DFT results

Q: What does revTPSS give for monoclinic YInO3 (yttrium indium oxide) (space group Pm) (remark: doubtful: it includes the strain energy of another functional's geometry)?
A: The energy of mixing ΔE_mix (reference states: Y2O3 and In2O3, both in space group P21/m) is 22.47 meV atom⁻¹.